| Crystal | Symmetry | Method | Result |
|---|---|---|---|
| Li₄SrSb₂ | R3̄m | the study of doping limits (r2SCAN, against HSE06's band edges) | p-type dopability limit above the valence band edge -0.33 eV; n-type pinning energy below the CBM -0.68 eV |
| NaGaGeSe₄ | I4̄ | the study of doping limits (r2SCAN+rVV10, against HSE06's band edges) | p-type dopability limit above the valence band edge 1.03 eV |
| K₄SnSe₄ | Pnma | the study of doping limits (r2SCAN, against HSE06's band edges) | p-type dopability limit above the valence band edge 0.38 eV |
| Ba₂Th₂SbAs₃ | R3̄m | the study of doping limits (r2SCAN+rVV10, against HSE06's band edges) | p-type dopability limit above the valence band edge 0.42 eV; n-type pinning energy below the CBM -0.79 eV |
| pre-perovskite PbTiO3 | I4/m | the study of doping limits (r2SCAN, against HSE06's band edges) | p-type dopability limit above the valence band edge 0.88 eV; n-type pinning energy below the CBM 0.34 eV |
| InGaO₃ | Pnma | the study of doping limits (r2SCAN, against HSE06's band edges) | p-type dopability limit above the valence band edge 1.02 eV; n-type pinning energy below the CBM -1.79 eV |
| Sr₃PdO₄ | P2/m | the study of doping limits (r2SCAN, against HSE06's band edges) | p-type dopability limit above the valence band edge -0.73 eV; n-type pinning energy below the CBM 0.12 eV |
| AgZnSeBr | Pca2₁ | the study of doping limits (r2SCAN+rVV10, against HSE06's band edges) | p-type dopability limit above the valence band edge 0.36 eV; n-type pinning energy below the CBM 1.09 eV; lower of the n-type and p-type doping limits 0.36 eV |
| Mo2SeS3 | P63/mmc | the study of doping limits (r2SCAN+rVV10, against HSE06's band edges) | p-type dopability limit above the valence band edge -1.24 eV; n-type pinning energy below the CBM -1.08 eV |
| AlSiTe | R-3m | the study of doping limits (r2SCAN+rVV10, against HSE06's band edges) | p-type dopability limit above the valence band edge -0.63 eV; n-type pinning energy below the CBM 0.39 eV; lower of the n-type and p-type doping limits -0.63 eV |
| B₉C₂N₉ | Cm | the study of doping limits (r2SCAN+rVV10, against HSE06's band edges) | p-type dopability limit above the valence band edge -1.08 eV; n-type pinning energy below the CBM -0.45 eV; larger of the n-type and p-type doping limits -0.45 eV |
| Sr₂PtO₃ | Imm2 | the study of doping limits (r2SCAN+rVV10, against HSE06's band edges) | p-type dopability limit above the valence band edge -1.49 eV; n-type pinning energy below the CBM 0.95 eV |
| K₂TlSc₃O₆ | C2/m | the study of doping limits (r2SCAN, against HSE06's band edges) | p-type dopability limit above the valence band edge 0.28 eV; n-type pinning energy below the CBM 3.05 eV |
| Hf₄TeSe₇ | P3m1 | the study of doping limits (r2SCAN+rVV10, against HSE06's band edges) | p-type dopability limit above the valence band edge 0.09 eV; n-type pinning energy below the CBM -1.19 eV |
| CuZn₂AlS₄ | I4̄2m | the study of doping limits (r2SCAN, against HSE06's band edges) | p-type dopability limit above the valence band edge 0.42 eV; n-type pinning energy below the CBM 1.13 eV |
| Li₃Ga₂N₃ | P3m1 | the study of doping limits (r2SCAN, against HSE06's band edges) | p-type dopability limit above the valence band edge 1.47 eV; n-type pinning energy below the CBM 0.20 eV; lower of the n-type and p-type doping limits 0.20 eV |